crystal & space group & case & expt. & theory & result \\
\hline
hexagonal Ti$_2$Nb$_3$Ge$_3$ & P6$_3$/mcm & zirconium substituting for titanium (Zr$_{\mathrm{Ti}}$), site fraction 1/8 & - & DFT-r2SCAN & near-Fermi-level density of states (DOS, window half-width ≈ 0.4 eV) 0.834 states/eV per atom \\
rhombohedral TlAsTe$_2$ (11$\bar{2}$0) surface & R3m & 10.4 Å thin film & bulk TlAsTe2 (amorphous): optical gap = 0.62 eV (300 K) & DFT-r2SCAN & calculated band gap E$_g$ 1.05 eV \\